Simulation summary

r2SCAN predicts that oxygen vacancy (V_O) in amorphous indium gallium zinc oxide with In:Ga:Zn = 2:1:3 (162-atom sample no. 3, Fermi level at the conduction band minimum, against ½O2) (remark: a learned potential made the glass; not checked against measurements) has a formation energy of the energetically most favourable site, charge 0 of 2.96 eV.

scalar-relativistic r2SCAN predicts that a neutral Al atom interacting with a neutral Se atom in vacuum (lowest electronic state found, classical scattering by the repulsive part of the potential, by centre-of-mass energy) (remark: not checked against measurements; the basis may hold a barely bound electron too tightly) has a momentum transfer cross-section σmt at a collision energy of 1000 eV of 0.951 Å² and a momentum transfer cross-section σmt at a collision energy of 3000 eV of 0.436 Å².

HSE06 on r2SCAN geometries predicts that an In atom (neighbours O at 2.07, 2.07, 2.15, 2.16 and 2.29 Å; nearest metal Ga at 2.91 Å; 2.43 Å from the defect) at an O vacancy (charge +1; the missing O was bonded to 3 In; nearest metals In at 2.1 Å, In at 2.3 Å, In at 2.4 Å, Ga at 3.6 Å and Zn at 3.7 Å) in low-density amorphous InGaZnO4 (5.53 g/cm³) (remark: a learned potential made the glass; this form is never the stable one in HSE06) has a s contribution to the local spin moment in the PAW sphere of 0.004 electrons, a p contribution to the atom's net spin in its projector augmented-wave (PAW) sphere of 0.002 electrons and an atomic d spin population ρd within the PAW radius of 0.002 electrons.

TASK gives oxygen-vacancy–hydrogen complex near the interface of an amorphous SiO2 film on amorphous InGaZnO4 (6.3 Å into the amorphous InGaZnO4 from interface 2) (remark: one site in one model; shallow levels aren't counted; the passivant doesn't stay bonded at the defect) an equilibrium charge state for EF = E_VBM of a-InGaZnO4 of 3 e and a defect charge state with the Fermi level at the conduction band edge of amorphous InGaZnO4 of 1 e.

HSE06 ΔSCF on r2SCAN geometries gives a missing silicon atom (V_Si) in beta-trisilicon tetranitride (charge -4, atom: Si with 4 N at 1.58 to 1.81 Å, part of the defect) (remark: such values missed their lab check; the frozen core may make Si's shifts 10 to 20% too large) a Si 2p core-level binding energy shift from the defect-free crystal of -2.91 eV.

optB88-vdW//rev-vdW-DF2 predicts that the splitting of adsorbed SiHN(C(CH3)(NCH3))(CH3) into surface-bound SiH and N,N'-dimethylacetamidinate fragments on the (10-11) face of ruthenium (Me-amd: N,N'-dimethylacetamidinate) (remark: the same calculation in rev-vdW-DF2 missed its lab check) has a forward activation barrier from the adsorbed reactant of 0.36 eV.

ωB97M-V/SMD//B3LYP-D4 with 12 explicit outer waters predicts that the aqueous association reaction PbF(H2O)3⁺ + F⁻ = PbF2(H2O)⁰ + 2 H2O (remark: this method missed its lab check; the method's mean absolute error on like measurements is 1.8 log units) has a log10 of the association constant at 25 °C of 0.2 and a ΔG° of reaction at 25 °C of -1.2 kJ/mol.

TASK gives amorphous La2O3 on amorphous HfO2 (interface 1) (remark: one small model of the interface; the same calculation in HSE06 missed its lab check) a VB offset (positive when the VBM of a-La2O3 lies above that of a-HfO2) of 0.67 eV and an electron barrier height from the amorphous La2O3 CBM to the amorphous HfO2 CBM of -0.21 eV.

r2SCAN+rVV10 predicts that RuAl (110) surface, bare before adsorption, with 8.0 × 10¹⁴ I atoms/cm² adsorbed (1.00 nm² cell) (remark: r2SCAN+rVV10's magnetism here may be an artefact; this method missed its lab check on level shifts) has a vacuum level relative to the Fermi level of 4.15 eV and a work function change relative to the unmodified surface of -0.68 eV.

LDA on r2SCAN+rVV10 geometries predicts that a ferroelectric o-phase (Pca21) HfO2 (001) layer between two grounded Hf (0001) contacts (8 cation planes thick, hcp Hf strained to fit the film, abrupt single-domain model, polarization counted from cubic fluorite) (remark: the same calculation in r2SCAN+rVV10 missed its lab check; the electrode is strained by up to 5.6%; includes any change in the interface's bonding) has a change in electron barrier height on polarisation reversal (pointing away from the electrode minus towards it) of -0.42 eV.

PBE0-D3(BJ)//ωB97X-D3(BJ) predicts that gaseous Mo(MeCp)(NO) (name: (methylcyclopentadienyl)(nitrosyl)molybdenum) (remark: a ground state's spin is unsure) has a singlet energy relative to the triplet (without ZPE) of 0.18 eV and a quintet-state electronic energy with respect to the triplet state of 0.37 eV.

ωB97M-V/SMD//B3LYP-D4 gives the aqueous cleavage of the In-As bond of In(OH)2(H2O)-AsH2 (a cluster model of InAs) by water (3 further explicit waters, in pure water, hydrolysis) (remark: this method missed its lab check; includes the metal's uptake of water; the metal may hold too few waters) a ΔEel(separated reactants → reactant complex) of -71.2 kJ/mol, an electronic energy of the first transition state relative to the separated reactants (H transfer) of 51.3 kJ/mol, an electronic energy of the intermediate relative to the separated reactants (with the bond whole and no new group other than water on the metal) of -10.3 kJ/mol, an electronic energy of the indium–arsenic bond cleavage transition state (TS2) referenced to the infinitely separated reactants of 6.7 kJ/mol and a product complex (PC) electronic energy relative to infinitely separated reactants of 6.0 kJ/mol.

PBEsol ΔSCF on r2SCAN+rVV10 geometries gives a Cl atom (bonded to Ta; Cl-Ta 2.26 Å; one of 2 alike) of intact adsorbed TaCl5 on amorphous Al2O3 with a surface fluorine density of 7.2 nm⁻² (coverage 0.90 per nm²) (remark: its lab check passed, but had no case like this; one small patch, and a learned potential made the glass; the surface is metastable, as it has a lower form; a bond of the surface opens) a binding energy Eb of the chlorine 2p3/2 level with respect to the vacuum level of the surface without adsorbates (calibrated to one measured line) of 205.57 eV.

r2SCAN predicts that an O atom (bonded to 2 In and 2 Zn; 2.77 Å from the defect) at an O vacancy (charge +2; the missing O was bonded to 3 In and 1 Ga; nearest metals In at 2.3 Å, In at 2.3 Å, Ga at 2.5 Å, In at 2.6 Å and In at 3.4 Å) in a-In–Ga–Zn–O with cation ratio In:Ga:Zn = 5:1:3 (remark: such values missed their lab check; a learned potential made the glass; the sign means little, as η is near 1) has a C_Q(¹⁷O) of 2.41 MHz and a ηQ of 0.90.

RPBE on rescaled r2SCAN geometries gives B trapped at a vacancy of Al in RhAl [Pm-3m] (remark: not checked against measurements) a log10 of the vacancy concentration per host atom required to trap 50% of the B at 100 °C of -34.3, a log10 of the vacancy concentration per host atom required to trap 50% of the B at 400 °C of -19.6 and a log10 of the vacancy concentration per host atom required to trap 50% of the B at 800 °C of -12.8.

ωB97M-V//ωB97X-D3(BJ) predicts that the dissociative attachment process e + HfI3 → I + HfI2⁻ in the gas phase (remark: not checked against measurements; includes a large, rough spin-orbit shift) has an Eth (thermochemical, 0 K) of 1.99 eV.

scalar-relativistic r2SCAN gives a neutral He atom interacting with a neutral Ca atom in vacuum (lowest electronic state found) a ΔE from the lowest to the next-lowest electronic configuration found at R = 0.25 Å of 0.74 eV, a ΔE from the lowest to the next-lowest electronic configuration found at R = 0.3 Å of 0.89 eV, a ΔE from the lowest to the next-lowest electronic configuration found at R = 0.35 Å of 0.95 eV, a ΔE from the lowest to the next-lowest electronic configuration found at R = 0.4 Å of 0.91 eV, a ΔE from the lowest to the next-lowest electronic configuration found at R = 0.45 Å of 0.78 eV and a ΔE from the lowest to the next-lowest electronic configuration found at R = 0.5 Å of 0.56 eV.

In experiments on NiSi2 (Fm-3m), the formation enthalpy is -94.5 kJ/mol, or -0.326 eV/atom (298 K). r2SCAN+rVV10//rev-vdW-DF2 in VASP gives CaF2-type nickel disilicide a formation energy from the elements of -0.35 eV per atom.

r2SCAN+rVV10 predicts that one In atom on free-standing graphene with a Stone-Wales defect (where it lands, in a periodic sheet of 72 atoms) (remark: the atom heals the defect) has a Φ (atom side) of 3.73 eV.

r2SCAN on r2SCAN+rVV10 geometries gives a surface O atom (bonded to Si, and to Hf of the adsorbate; 0.3 Å below the adsorbate-free surface's top heavy atom; one of 2 alike) beside reacted Hf(OMe)4 (split into C3H9HfO3 (on O and Si) and CH3O (on Si)) on dehydrated amorphous SiO2 surface exposing strained silicon atoms and bearing 1.4 free OH groups per square nanometer (coverage 0.69 per nm²) (remark: one small patch, and a learned potential made the glass; the surface is metastable, as it has a lower form; other products may be lower) a net Bader charge of the oxygen atom in the ground state of -1.51 e, a q_Bader(O) with the core hole (hole charge included) of -0.84 e and a peak-to-peak variation of the initial-state oxygen 1s shift among like atoms of 0.13 eV.

B2GP-PLYP-D3(BJ)//ωB97X-D3(BJ) predicts that gaseous CoOF2 (name: difluorooxocobalt) (remark: not checked against measurements; the double hybrid and the other functionals disagree) has a vertical IE of 13.37 eV.

RPBE on rescaled PBEsol geometries gives H atom adsorption on the (111) surface of Pt (platinum) [Fm-3m, No. 225] (unreconstructed, with the A step (close-packed, with a square microfacet), on the vicinal (557) surface with terraces 13.6 Å wide, one H per 8.3 Å of step, with H in the terrace's middle, in an fcc hollow, bonded to 3 Pt of the terrace) (remark: not checked against measurements; a single point with large forces left, so relaxing it would change the energy) a ΔE vs. lowest-energy terrace site of 0.04 eV.

HSE06 predicts that hydrogen in an interstitial position (H_i) in β-carborundum (3C polytype, charge 0, spin 1/2, about Cs symmetry, nucleus: C with 4 Si at 1.89 Å, 6.11 Å from the atom with the most spin, mean of 3 alike) (remark: this charge is never the stable one; the cell is far too small for this state) has a ¹³C Fermi contact term a of 12.5 MHz, a ¹³C anisotropic hyperfine parameter b (A∥ = a + 2b) of 0.02 MHz, a ∫(ρ↑ − ρ↓) dV over the atom's Voronoi cell of 0.002 electrons and an atomic s spin population ρs (PAW sphere) of 0.002 electrons.

r2SCAN predicts that Pd/Si-terminated Fe2P-type Pd2Si(0001) with one adsorbed F atom per cell (cut with its top layer 1.75 Å above the next (Pd/Si) layer, termination variant 1, 145 Å² surface cell) (remark: not checked against measurements) has a k∥-conserving fraction of electron reflection of 0.88 and an interband share of electron reflection of 0.20.

PBEsol gives (Ca, Ta)-codoped t-ZrO2 (P42/nmc) with dopants on 3.12% and 6.25% of cation sites, respectively (stress-free, one quasi-random Zr29Ta2CaO64 cell) (remark: the same calculation in r2SCAN+rVV10 missed its lab check) an energy above the polar orthorhombic phase (Pca2_1) of 23.9 meV per formula unit.

rev-vdW-DF2 gives atomic H adsorbed on Rh(111) precovered with 6.0 CO per nm² (1.01 nm² cell) (remark: this method missed its lab check on clean surfaces) a formation energy E_f with respect to gaseous H2 of -0.50 eV and an E_ads − E_ads(clean surface), positive if weaker of 0.01 eV.

HSE06 gives intermetallic La5Ni6In11 [Cmmm, No. 65] (r2SCAN structure, axes c < a < b) an areal ballistic conductance for transport normal to the (001) plane of 0.245 ×10¹⁵ S/m², an areal ballistic conductance for transport normal to the (100) plane of 0.104 ×10¹⁵ S/m², an areal ballistic conductance for transport normal to the (010) plane of 0.0981 ×10¹⁵ S/m², an areal ballistic conductance for transport normal to the (110) plane of 0.105 ×10¹⁵ S/m², an areal ballistic conductance for transport normal to the (101) plane of 0.239 ×10¹⁵ S/m² and an areal ballistic conductance for transport normal to the (011) plane of 0.238 ×10¹⁵ S/m².

r2SCAN + a Boltzmann size-effect model gives C15 Al2Ca [Fd-3m] ((001) top surface, current in that plane and perpendicular to [110], single crystal with fully diffuse surfaces) (remark: not checked against measurements; its bulk resistivity comes from a calculation that missed its lab check) a resistivity at 295 K for a film thickness of 5 nm of 20.2 uOhm cm, a resistivity at 295 K for a film thickness of 10 nm of 15.6 uOhm cm and a resistivity at 295 K for a film thickness of 20 nm of 12.8 uOhm cm.

LAK on r2SCAN geometries gives an O atom (bonded to 1 Ga and 3 Zn; 2.97 Å from the defect) at an O vacancy (charge +2; the missing O was bonded to 1 In and 3 Zn; nearest metals Zn at 2.0 Å, Zn at 2.0 Å, Zn at 2.3 Å, In at 2.4 Å and In at 3.3 Å) in a-In–Ga–Zn–O with cation ratio In:Ga:Zn = 1:1:2 (remark: such values missed their lab check; a learned potential made the glass; includes a lasting rearrangement of the glass) a C_Q(¹⁷O) of -2.71 MHz.

PBE0-D3(BJ)//ωB97X-D3(BJ) gives gaseous InH3(AsH3) (name: (arsine)trihydridoindium) (remark: not checked against measurements) a vertical IE of 9.63 eV, an adiabatic ionization energy (AIE) with the cation as a loose complex of fragments of 7.33 eV, an electron affinity E(optimized neutral) − E(optimized anion) of 0.42 eV and a VDE (anion) of 1.36 eV.

r2SCAN+rVV10//rev-vdW-DF2 predicts that the reaction CH3CC* → CH2CC* + H* on Si-terminated tetragonal MoSi2(112) (remark: the same calculation in rev-vdW-DF2 missed its lab check; the surface itself rearranges) has a forward activation barrier from the adsorbed reactant of 1.88 eV.

r2SCAN gives diffusion of the O vacancy in bulk rock-salt MgO (charge +2) (remark: not checked against measurements; no finite-size charge correction) an activation energy for migration of 2.23 eV.